Simulation summary

MoBr$_2$F (C2/m)
functional: rev-vdW-DF2
theoretical least direct gap: 1.04 eV

ZnAu(CN)$_3$ (Aem2)
functional: HSE06
theoretical least direct gap: 4.77 eV